Simulation summary

| Compound | System | Method | Remark | Average BEC of Mg along a [e] | Mean Mg BEC along b [e] | Average Born effective charge of Mg along the c axis [e] | Average BEC of Ge along a [e] | Mean Ge BEC along b [e] | Average Born effective charge of Ge along the c axis [e] |
|---|---|---|---|---|---|---|---|---|---|
| rock-salt MgO with 2 Ge for Mg and 2 Mg vacancies in 16 formula units | lowest arrangement found, stress-free, space group P4mm, pseudocubic axes a ≤ b ≤ c | PBEsol on r2SCAN+rVV10 geometries | not checked against measurements | 1.94 | 1.99 | 1.99 | 4.58 | 3.27 | 3.27 |